Calculated properties

r²SCAN+rVV10 gives the reaction Si-O + CH3OH → Si-OCH3 + H-O of one molecule with one Si-O bond in amorphous Zn2SiO4 (at one 1.66 Å bond picked as typical, with the attacked Si bonded to 4 O, and the leaving O to 2 Si and 1 Zn at angles of 120° and 121° to the bond) (remark: this method missed its lab check on reaction energies; a learned potential made the glass; other bonds change too; the search is unsure in glasses with a metal; includes a lasting rearrangement of the glass) a reaction energy (from the free gas and the empty glass, negative if favourable) of 2.21 eV.
r²SCAN-D4/SMD//B3LYP-D4 predicts that the aqueous oxidation of the Si-As bond of SiH2(OH)-AsH2 (a cluster model of arsenic-doped silicon) by H2O2 with NH3 (3 further explicit waters, etchant at 1 mol/L, its parts already together, multistep oxidation) (remark: this method missed its lab check; the change with temperature is unreliable) has a log10 of the Eyring rate per bond in s⁻¹ (80 °C, 1 mol/L of preassociated etchant) of 5.8.
r2SCAN predicts that a Ga atom (bonded to 4 O; 2.62 Å from the defect) at an O vacancy holding one H (charge +1; as H on metal; the missing O was bonded to 3 Ga; nearest metals Ga at 1.9 Å, Ga at 1.9 Å, Ga at 2.6 Å, In at 3.2 Å and Ga at 3.3 Å) in amorphous indium-gallium oxide (1:2 In:Ga) (remark: not checked against measurements; a learned potential made the glass; without the cell's charged background, about 0.2 eV higher per unit of positive charge; with the core hole its sign may differ) has an initial-state Ga 1s binding-energy shift (relative to its element's mean in the defect-free film) of 0.09 eV and an initial-state Ga 1s binding-energy shift (relative to the same atom without the defect) of -0.10 eV.
r²SCAN on HSE06 geometries predicts that the Zr–vacancy complex (Zr_La–V_O) in hexagonal La2O3 (No. 164) (charge -2, spin 3/2, on the O site with 4 La at a mean 2.39 Å, about C3v symmetry, nucleus: Zr with 3 O at 2.06 Å, part of the defect, 3.42 Å from the atom with the most spin) (remark: not checked against measurements) has a quadrupole coupling eQVzz/h of ⁹¹Zr of -88.8 MHz.